When InN in F-43m (-3% biaxial strain in the (110) plane) is calculated with PBEsol, the energy relative to the unstrained structure is 20.92 meV per atom and the direction-averaged in-plane stress σip (positive for tension) is -7.190 GPa.
When orthorhombic Pd2Cd5Cu in Cmmm is calculated with r2SCAN, the volume per atom is 17.5 Å3/atom.
We ran r2SCAN+D3(BJ)-ATM on tetragonal Rb3KPo2 in P-4m2 and found that its static dielectric constant κ is 5.7.
When rhombohedral Sc2ZnGeO6 in R-3 is calculated with SevenNet-0 (machine-learned potential), the C44 is 54.16 GPa, the ν_VRH is 0.307, the vL (polycrystal) is 6.760 km/s, the vt (polycrystal) is 3.564 km/s and the Debye temperature from elastic wave velocities is 530.9 K.
When tetragonal CoNi2Ga3 in P4/mmm (under 6 GPa pressure) is calculated with r2SCAN, the (V − V0)/V0 is -2.999 %.
We ran r2SCAN-L on tetragonal CuPN2 in I-42d (-2.4% equibiaxial strain in (110), other strain components zero) and found that its calculated electronic band gap is 1.93 eV.
We ran BLYP+D3 on monoclinic C2H6Zn in P21/c and found that its calculated electronic band gap is 4.52 eV.
We ran r2SCAN on tetragonal MgAu2Se4 in I41/a and found that its enthalpy of formation is -0.45 eV atom⁻¹.
We ran PET-MAD-S 1.6 (machine-learned potential) on orthorhombic LaYPtGe in Amm2 and found that its Voigt–Reuss–Hill shear modulus is 29.35 GPa, its E_VRH is 77.63 GPa, its ν_VRH is 0.323, its vL (polycrystal) is 3.656 km/s, its vt (polycrystal) is 1.871 km/s and its Debye temperature from elastic wave velocities is 214.8 K.
We ran LAK on trigonal PbRuTeO6 in P312 (biaxial ε∥ = -2%, (0001) plane) and found that its max. atomic spin moment ms is 1.480 Bohr magnetons.
When trigonal ScAlN2 in P3m1 (uniaxial strain ε = -0.75% along [11-20]) is calculated with PBEsol (remark: without LO-TO splitting), the highest-frequency Γ mode without LO–TO splitting is 666 cm^-1.
When orthorhombic RbH2SeI in Pmma is calculated with PBEsol, the mh* (harmonic average over directions) is 0.890 m_e, the Voigt–Reuss–Hill shear modulus is 3.15 GPa, the E_VRH is 8.16 GPa, the ν_VRH is 0.293, the vL (polycrystal) is 1.867 km/s and the vt (polycrystal) is 1.010 km/s.
We ran GAM on tetragonal LaAu4ZnIn in I-4m2 (in the SrAu4ZnIn lattice) and found that its calculated electronic band gap is 0.00 eV.
When orthorhombic AgBF4 (silver tetrafluoroborate) in Cmcm is calculated with r2SCAN (remark: doubtful), the mh* (harmonic average over directions) is 5.061 m_e.
When cubic CoFe7 in Fm-3m is calculated with PBEsol (remark: doubtful), the magnetic moment per atom is 0.31 μB/atom.
We ran LDA on tetragonal BaCuAlSi2 in I-4m2 (uniaxial strain ∥ [001]: +1.6%, transverse dimensions constant) (remark: without LO-TO splitting) and found that its highest-frequency Γ mode without LO–TO splitting is 360 cm^-1.
We ran PBEsol on cubic Li2CaSi in F-43m (remark: doubtful) and found that its static dielectric constant κ is 29.1.
We ran LDA on ZnGe in P-1 (on the lattice of AlGe) and found that its calculated electronic band gap is 0.00 eV.
When triclinic BaAlGaO4 in P1 is calculated with PBEsol, the one-third of the trace of the high-frequency dielectric tensor is 3.256 and the mean long-wavelength refractive index is 1.804.
When HfFeIrGa in F-43m is calculated with PBEsol+SOC, the D(E) averaged from about 0.2 eV below to about 0.2 eV above EF is 0.169 states/eV per atom.
We ran HSE06 on monoclinic K2SrCdNiS4 in Cm and found that its max. atomic spin moment ms is 1.560 Bohr magnetons.
We ran RPA@r2SCAN on monoclinic NaLi3Sr2O4 in Cm (remark: doubtful: it includes the strain energy of another functional's geometry) and found that its Na2SrO2–Li2SrO2 mixing energy (P-3m1 endmembers as reference) is 24.40 meV per atom.
We ran PBEsol on HSE06 bands with spin–orbit coupling on monoclinic GeSiN2O in Cm and found that its directionally averaged electron mobility at 300 K is 198.7 cm² V⁻¹ s⁻¹, its electron mobility (strain-plane average, 300 K) is 186.3 cm² V⁻¹ s⁻¹ and its out-of-plane component of the electron mobility μn under in-plane strain (300 K) is 223.3 cm² V⁻¹ s⁻¹.
When Mg2CdSn2Te5 in R3m is calculated with PET-MAD-S 1.6 (machine-learned potential) (remark: without LO-TO splitting), the highest-frequency Γ mode without LO–TO splitting is 255 cm^-1.
When monoclinic TiNb2CN2 in Cm is calculated with HSE06, the enthalpy of formation is -0.98 eV atom⁻¹.
We ran MACE-MPA-0 (machine-learned potential) on tetragonal Li2GaAlSe4 in I-42m and found that its lowest optical-branch frequency at the BZ center (negative for an imaginary mode) is 74.94 cm^-1.
When rhombohedral SrLiCu2 in R-3m is calculated with r2SCAN+SOC (remark: doubtful), the D(E) averaged from about 0.2 eV below to about 0.2 eV above EF is 0.339 states/eV per atom.
When A15 vanadium-gallium in Pm-3n is calculated with MACE-MPA-0 (machine-learned potential), the enthalpy of formation is -0.19 eV atom⁻¹.
When monoclinic Sc2Se3 (scandium(III) selenide) in C2/m is calculated with PBEsol (remark: doubtful), the me* is 0.58 m_e.
When tetragonal La6MnZnN2 in I4/mmm is calculated with HSE06 (remark: doubtful), the enthalpy of formation is -0.60 eV atom⁻¹.
We ran OFR2 on tetragonal MgFeNi2C in P4/mmm and found that its D(E) averaged from about 0.2 eV below to about 0.2 eV above EF is 0.717 states/eV per atom, its spin polarisation in the vicinity of the Fermi level is 27.54 % and its max. atomic spin moment ms is 1.755 Bohr magnetons.
We ran HISS on CaC2-type yttrium dicarbide (remark: without LO-TO splitting) and found that its highest-frequency Γ mode without LO–TO splitting is 1779 cm^-1.